Compound & Case & Functional & Remark & Result \\
\hline
H-terminated Si(001)-(2×1) except at the reaction site & reaction PH2C(CH3)3(g) → PH2* + C(CH3)3* (dissociative adsorption) at neighbouring atoms of two dimers in one row (bare Si and bare Si), surface supercell of 2.36 nm² & HSE06-D3(BJ)//r2SCAN+rVV10 & not checked against measurements & E_ads of the unreacted molecule (negative = bound) -1.78 eV; E_rxn (product vs. separated reactants) -2.97 eV \\
fluorinated bixbyite In2O3(111), F areal density 3.4 × 10¹⁴ cm⁻² & ligand transfer F* + Al(CH3)3 → CH3* + AlF(CH3)2, which hands CH3 to a top In atom (originally bonded to 3 O and 3 F; already with 1 CH3 in place of as many F), cell area 1.78 nm² & rev-vdW-DF2//r2SCAN+rVV10 & not checked against measurements; the reagent may bind far more strongly at the surface's O & adsorption energy E_ads prior to reaction, with negative values for exothermic adsorption -1.36 eV \\
clean (100) surface of Cu & reaction AlMe3 → AlMe2* + Me* (dissociative adsorption), surface supercell of 1.01 nm² & rev-vdW-DF2//r2SCAN+rVV10 & not checked against measurements & E_ads of the unreacted molecule (negative = bound) -0.95 eV; E_rxn (product vs. separated reactants) -0.79 eV \\
clean (111) surface of Ag & reaction N2H4 → NHNH2* + H* (dissociative adsorption), surface supercell of 1.15 nm² & r2SCAN+rVV10 & not checked against measurements & E_ads of the unreacted molecule (negative = bound) -0.71 eV; E_rxn (product vs. separated reactants) 0.62 eV; ΔE_rxn from the separated reactants to the product, at the most favourable site found 0.20 eV \\
fluorinated (0001)-oriented alpha-phase Al2O3, fluorine areal density 15.3×10¹⁴ cm⁻² & ligand transfer F* + B(CH3)3 → CH3* + BF(CH3)2, which hands CH3 to a top Al atom (originally bonded to 3 O and 3 F), cell area 1.37 nm² & ωB97M-V//r2SCAN+rVV10 & not checked against measurements & adsorption energy E_ads prior to reaction, with negative values for exothermic adsorption -0.33 eV; reaction energy from the separated reactants to the separated products, in the surface's lowest form found 1.30 eV \\
a-SiO2 with 4.1 F/nm² & etch step (*O)2SiF2 + Cl(g) → (*O)SiClF2 + *O• (Cl• breaking the Si-O back bond, from the Si side; once the site has reacted with 1 HF), 1.45 nm² cell, Si site starting with 1.56 and 1.57 Å bonds to F and 1.60 and 1.60 Å bonds to O & HSE06-D3(BJ)//r2SCAN+rVV10 & not checked against measurements; one patch of a glass that a learned potential made; one site of one small amorphous model; the surface is metastable, as it has a lower form; without the halogen atom's spin-orbit coupling & adsorption energy E_ads prior to reaction, with negative values for exothermic adsorption -0.30 eV \\
hydroxylated (-111) surface of monoclinic HfO2, bearing 2.3 terminal and 2.3 bridging OH groups per square nanometre & reaction Ru(dmbd)(CO)3 → Ru(dmbd)(CO)2* + CO (neutral ligand's displacement; dmbd = 2,3-dimethylbutadiene), surface supercell of 1.31 nm² & r2SCAN+rVV10 & not checked against measurements & E_ads of the unreacted molecule (negative = bound) -1.12 eV; E_rxn (separated products vs. separated reactants) 0.22 eV; reaction energy at the most stable site found, from separated reactants to separated products 0.14 eV; energy change from separated reactants to products still adsorbed on the surface -0.05 eV; energy of desorption of the gaseous product 0.26 eV \\
clean (111) surface of Al & reaction AlMe2(OiPr) → AlMe(OiPr)* + Me* (dissociative adsorption), surface supercell of 1.10 nm² & RPBE//r2SCAN+rVV10 & not checked against measurements & E_ads of the unreacted molecule (negative = bound) -0.33 eV; E_rxn (product vs. separated reactants) 0.18 eV; ΔE_rxn from the separated reactants to the product, at the most favourable site found -0.08 eV \\
I-terminated Ge(100)-(2×1) (one I per dimer atom) & etch step (*Ge)2(*GeI)GeI + HI(g) → (*Ge)2GeI2 + *GeHI (HI breaking the Ge-Ge dimer bond), in-plane cell area of 1.28 nm² & HSE06-D3(BJ)//r2SCAN+rVV10 with a ωB97M-V cluster correction & not checked against measurements & adsorption energy ΔE_ads of the unreacted species (more negative = more strongly bound) -0.24 eV; energy of reaction (infinitely separated reactants to product) 0.88 eV \\
(100) LiF surface & ligand transfer F* + Hhfac → hfac* + HF, which hands hfac to a top Li atom (originally bonded to 5 F), cell area 1.18 nm² & ωB97M-V//r2SCAN+rVV10 & not checked against measurements & adsorption energy E_ads prior to reaction, with negative values for exothermic adsorption -0.75 eV; reaction energy from the separated reactants to the separated products, in the surface's lowest form found 0.61 eV \\
otherwise clean GaAs(110) surface & reaction PH3(g) + Cl* → PH2* + HCl(g) (exchange with a surface group; the molecule's H atom bonds to the surface group's Cl atom, and the rest of the molecule stays on the surface) at a surface Ga atom, neighbouring As site occupied by H, cell area 1.35 nm² & ωB97M-V//r2SCAN+rVV10 & not checked against measurements & E_ads of the unreacted molecule (negative = bound) -1.03 eV; E_rxn (separated products vs. separated reactants) 1.09 eV; energy change from separated reactants to products still adsorbed on the surface 0.78 eV; energy of desorption of the gaseous product 0.31 eV \\
H-covered GaN(0001) & reaction B(C2H5)3(g) + H* → B(C2H5)2* + C2H6(g) (exchange with a surface group; the molecule's C atom bonds to the surface group's H atom, and the rest of the molecule stays on the surface) at a surface Ga atom, H on three top atoms in four, 1.05 nm² cell & rev-vdW-DF2//r2SCAN+rVV10 & not checked against measurements & E_ads of the unreacted molecule (negative = bound) -0.57 eV; E_rxn (separated products vs. separated reactants) 0.29 eV; energy change from separated reactants to products still adsorbed on the surface -0.13 eV; energy of desorption of the gaseous product 0.42 eV \\